Simulation summary

amorphous Ga-Zn-O with Ga:Zn = 1:1, O atom (bonded to 1 Ga and 2 Zn; 3.52 Å from the defect) at an O vacancy (charge 0; the missing O was bonded to 2 Ga and 1 Zn; nearest metals Ga at 1.4 Å, Zn at 1.9 Å, Ga at 2.0 Å, Ga at 3.3 Å and Ga at 3.4 Å) | HSE06 on r²SCAN geometries (remark: such values missed their lab check; a learned potential made the glass) | quadrupole coupling C_Q of ¹⁷O: 5.38 MHz